compound & space group & method & normalized first moment of the occupied S 3p projected density of states about the VBM [eV] \\
\hline
Na2CdGe2S6 & Cc & r2SCAN & -1.89 \\